TiMo2TaSi4 in Pmm2, -2.4% biaxial strain in the (100) plane | hybrid DFT (HSE06) (remark: doubtful) | DOS near EF (about ±0.2 eV): 0.290 states/eV per atom
Sr2CuSeO6 in I4/m | DFT (r2SCAN) | net magnetic moment μ: 0.1 Bohr magnetons per atom